DFT results

| Formula | System | Functional | Remark | Log10 of the forward rate constant in s⁻¹ (200 °C) | Log10 of the forward rate constant in s⁻¹ (300 °C) | Log10 of the forward rate constant in s⁻¹ (400 °C) |
|---|---|---|---|---|---|---|
| IrCl(CO)3* → Ir(CO)3* + Cl* on Ir(111) precovered with 15.5 Zn/nm² | supercell area of 1.03 nm² | harmonic transition-state theory on rev-vdW-DF2 | this method missed its lab check on clean surfaces' barriers; it may split as it lands; DFT didn't follow the whole path; may be too fast, as any rise to the separated fragments isn't counted | 10.7 | 11.0 | 11.3 |
| reaction RhCp(CO)2* → Rh(cyclo[CCHCHCHCH])(CO)2* + H* on Rh(211) precovered with 11.2 H per nm² | supercell area of 1.78 nm² | harmonic transition-state theory on r2SCAN+rVV10//rev-vdW-DF2 | the same calculation in rev-vdW-DF2 missed its lab check on clean surfaces' barriers; an adsorbate's ring lies on the surface, and has nearly left its metal; the barrier may be too low, as DFT didn't follow the whole path; DFT didn't follow the whole path; the saddle is mainly another motion than the bond's breaking; the slab's lower magnetic state isn't used; may be too fast, as any rise to the separated fragments isn't counted | 5.2 | 6.7 | 7.7 |
| dissociation of adsorbed RuCl2(CO)3 into adsorbed RuCl(CO)3 and Cl on CH3-precovered Ru(0001) (3.9 CH3 per nm²) | supercell area of 1.02 nm² | harmonic transition-state theory on optB88-vdW//rev-vdW-DF2 | the same calculation in rev-vdW-DF2 missed its lab check on clean surfaces' barriers; it may split as it lands; may be too fast, as any rise to the separated fragments isn't counted | 10.9 | 11.2 | 11.3 |